Calculated properties

HSE06 hybrid DFT run on tetragonal Y₂AuO₂ (space group #139) finished: heat of formation = -2.7 eV atom⁻¹
r²SCAN-L run on rhombohedral Hf₂TaZr₃N₆ (space group #155) (remark: doubtful: it includes the strain energy of another functional's geometry) finished: heat of formation = -1.7 eV atom⁻¹
PET-OMat-S (machine-learned potential) run on B31 nickel monosilicide finished: heat of formation = -0.5 eV atom⁻¹; vs measured: formation enthalpy -20.5 kcal/mol (298 K)
AM05+SOC run on tetragonal YIrInGa₄ (space group #123) (remark: doubtful: it includes the strain energy of another functional's geometry) finished: heat of formation = -0.6 eV atom⁻¹
HSE06 hybrid DFT run on ZnCu2SnTe3Se (space group Cm) finished: heat of formation = -0.4 eV atom⁻¹
HSE06 hybrid DFT run on monoclinic InAgAs₂ (space group #10) (remark: doubtful: it relaxed to a cell whose proportions differ from the given one's by over 8%) finished: heat of formation = 0.1 eV atom⁻¹
r2SCAN meta-GGA run on Y3ScP4 (space group Pm-3m) finished: heat of formation = -1.8 eV atom⁻¹
optB88-vdW run on Nb₂CSb MAX phase finished: heat of formation = -0.4 eV atom⁻¹
r2SCAN meta-GGA run on orthorhombic GaAlAsN (space group #26) finished: heat of formation = -0.6 eV atom⁻¹
r2SCAN meta-GGA run on tetragonal Ca₆Mg₂CuAg₃ (space group #107) finished: heat of formation = -0.2 eV atom⁻¹
DFT (PBEsol) run on Hf3TiRh4Sb4 (space group P-43m) finished: heat of formation = -0.9 eV atom⁻¹
DFT-LDA run on hexagonal Ti₂RhPtAl₂ (space group #187) finished: heat of formation = -0.9 eV atom⁻¹
r²SCAN+rVV10 run on rhombohedral BaSrPdGa (space group #160) finished: heat of formation = -0.5 eV atom⁻¹
PET-OMat-S (machine-learned potential) run on orthorhombic TiW₂MoSi₈ (space group #65) finished: heat of formation = -0.4 eV atom⁻¹
HSE06 hybrid DFT run on ZrOsSi (space group P-62m) finished: heat of formation = -1.0 eV atom⁻¹
MS2 run on L12 Cu₃Ag (space group #221) finished: heat of formation = 0.1 eV atom⁻¹